First-principles data

compound	symmetry	system	method	remark	result
Bi2CrS4	P-1	-	r²SCAN+rVV10	-	cell volume per atom 22.8 Å3/atom
Nb6WBi	F4132	(111) surface	DFT-r2SCAN	-	γ_surf 1.91 J/m2
Co₂NbSi	P2₁/m, #11	-	DFT-r2SCAN	-	cell volume per atom 12.7 Å3/atom
CoNi₂Cu₂	R-3m, #166	-	DFT-r2SCAN	the magnetic order is undecided	net magnetic moment μ 0.00 Bohr magnetons per atom
Ni₂WO₅	P-1, #2	-	r²SCAN+U	-	largest local moment 1.70 Bohr magnetons; J_s 0.00 T; energy gain of the FM state over the most stable alternative spin configuration -12 meV per magnetic atom
CoAlO₃	C2/m, #12	-	r²SCAN+U	-	net magnetic moment μ 0.00 Bohr magnetons per atom
xenon(II) bromide	Cmmm, #65	-	r²SCAN+rVV10	-	E_form 0.02 eV atom⁻¹
Ba₃CS	C2/m, #12	-	DFT-r2SCAN	the magnetic order is undecided	net magnetic moment μ 0.02 Bohr magnetons per atom
NaZnAs	P4/nmm, #129	type: half-Heusler	the RPA on a second structure type (on r²SCAN's orbitals)	-	ΔE_RPA (half-Heusler) 150 meV/atom; absolute RPA energy difference from the half-Heusler structure 150 meV/atom
LaGa₂P₃	Amm2, #38	-	r²SCAN+rVV10	-	cell volume per atom 22.7 Å3/atom
CuSn₂Bi₃	P3m1, #156	-	r²SCAN+rVV10	-	cell volume per atom 29.6 Å3/atom
Ti8AlC4	I4/m	(210) surface	DFT-r2SCAN	-	γ_surf 2.36 J/m2
Ni₃Sn₄(001) surface	C2/m, #12	spin-unpolarized	DFT-r2SCAN	-	electron work function 4.37 eV
Na2CdTe2	Ibam	-	r²SCAN+rVV10	-	cell volume per atom 30.7 Å3/atom
Ga2TeSe	R3m	-	DFT-r2SCAN	-	electronic dielectric permittivity ε_el (r2SCAN meta-GGA) 7.87
FeCoRuSi	F-43m, #216	-	r²SCAN+rVV10	-	E_form -0.42 eV atom⁻¹
Pr2Cd3Sb4	Cmcm	-	r²SCAN+rVV10	4f moments left out	net magnetic moment μ 0.00 Bohr magnetons per atom
Ba₂NiPdO₅	C2/m, #12	-	r²SCAN+U	-	computed band gap E_g 0.15 eV
manganese disilicide	I4/mmm, #139	-	DFT-r2SCAN	-	net magnetic moment μ 0.00 Bohr magnetons per atom
MoMnFe	P4₁22, #91	double counting: fixed, kelvin: 600	r²SCAN+DMFT at 600 K with a fixed double counting, paramagnetic	-	PM-state E_gap (DMFT) 0.0 eV
Tl2GeS3	Cmc21	(100) surface	DFT-r2SCAN	-	γ_surf 0.06 J/m2
Sc2Re	P-3	-	DFT-r2SCAN	-	calculated density 7.49 g cm⁻³; E_hull (compound itself excluded from the hull) 58 meV/atom; crystal binding energy relative to isolated atoms 5.33 eV atom⁻¹; electronic DOS g(E_F) 0.77 per eV per atom
Rb₇TlGe₈Te₁₂	R3, #146	spin-unpolarized	r²SCAN+rVV10	-	E_form -0.51 eV atom⁻¹
TcTe₂O₆	P4bm, #100	-	DFT-r2SCAN	-	calculated density 5.59 g cm⁻³; E_hull (compound itself excluded from the hull) 55 meV/atom; crystal binding energy relative to isolated atoms 4.31 eV atom⁻¹